## triclinic Na₃LiWO₅ [P1̄], (001) surface plane, thickness t = 14.1 Å
GAM results
remark: doubtful: it includes the strain energy of another functional's geometry
surface formation energy: 0.47 J m⁻²

## Cs2SrMgBi2 [P-4m2], neutral Sr-on-Cs antisite, 24-atom cell
r2SCAN+D4 results
remark: doubtful
total spin moment per cell: 0.090 μ_B
maximum atom-resolved spin moment: 0.018 μ_B

## hexagonal Mn₂Te₃ [P6₃/mcm]
MACE-MPA-0 (machine-learned potential) results
formation energy from the elements: -0.23 eV/atom

## monoclinic AgGaSTe [Cc], (010) surface plane, thickness t = 4.2 Å
PBEsol results
E_vac − E_CBM: 3.66 eV

## tetragonal ordered Ta₀.₇₅Nb₀.₂₅Co₂ [P4̄m2], Mo_Ta center (next to 12 Co and 4 Ta), 1/6 substitution
PBEsol results
ΔE_sub: 0.73 eV

## Sc4CSeS2 [Cmmm]
PBEsol results
bulk modulus K: 114 GPa

## cubic BaCuSi [P2₁3], Cs_Ba center, 1/8 substitution
r2SCAN+D3(BJ)-ATM results
DOS within ~0.4 eV of E_F: 0.522 states/eV per atom

## tetragonal TaRhAl₂ [P4/mmm], (110) surface plane, thickness t = 16.5 Å
HSE06 results
remark: doubtful: it includes the strain energy of another functional's geometry
surface formation energy: 2.19 J m⁻²

## orthorhombic MgZn₅GeO₈ [Immm]
MACE-MPA-0 (machine-learned potential) results
mean atomic volume: 10.7 Å3/atom

## Nb₃Pd, (010)-oriented film, ~9 Å thick ({110} of the parent cubic lattice), outermost Nb replaced by Cr
HSE06 results
calculated E_gap: 0.00 eV

## orthorhombic SrZnGa₂ [Cmcm]
HSE06 results
remark: doubtful: it includes the strain energy of another functional's geometry
formation energy from the elements: -0.33 eV/atom

## trigonal ordered W₀.₅Mo₀.₅Ru₃ [P3̄m1], (101̄0) surface plane, thickness t = 9.4 Å
HSEsol results
DOS within ~0.2 eV of E_F: 0.589 states/eV per atom